First-principles data

Within PBEsol, ordered In0.75Ga0.25S (space group Cmmm) is found to have a density of states N(E) averaged over approximately E_F ± 0.2 eV of 0.348 states/eV per atom.
Within r2SCAN, PtPdSi (space group F-43m) (+3% [001] uniaxial strain, lateral dimensions fixed) is found to have a density of states N(E) averaged over approximately E_F ± 0.2 eV of 0.397 states/eV per atom, an average Fermi velocity of 7.382 10⁵ m/s, a strain energy E_s of 5.210 meV atom⁻¹ and a σ (uniaxial, tension positive) of 4.384 GPa.